[HSE06] SnGe6Si (space group I-4, #82), biaxial ε_∥ = +2%, (001) plane: volume = 24.5 Å³ per atom
[PBEsol] KMnF2Cl2 (space group P4/mmm, #123): density of states within about 0.2 eV of the Fermi level = 0.135 states/eV per atom, spin polarisation near the Fermi level = 100 %, shear modulus (Hill average) = 25.32 GPa, Young's modulus (Hill average) = 65.08 GPa, elastic constant C11 = 123.6 GPa, elastic constant C12 = 20.86 GPa
[BEEF-vdW] Tl3ClBr2 (space group Immm, #71): formation energy = -1.12 eV per atom
[r²SCAN] YTiP2 (space group R-3m, #166): resistivity at 300 K = 30.7 μΩ cm
[PBEsol] HfTaRh2 (space group P-1, #2) (remark: doubtful: the cell and its end members may not have kept one structure): energy of mixing from TaRh and HfRh in the P21/m structure = 38.13 meV/atom
[sX-LDA] In2Al4P3Sb3 (space group P3m1, #156): calculated smallest direct gap = 0.631 eV
[r2SCANh] defect chalcopyrite CdGa2Se4 (space group I-4, #82): calculated smallest direct gap = 2.498 eV [experimental value: smallest direct gap = 2.41 eV (direct, optical absorption)]
[LDA] MgCoNi2C (space group P4/mmm, #123) (remark: doubtful: it includes the strain energy of another functional's geometry): formation energy = -0.16 eV per atom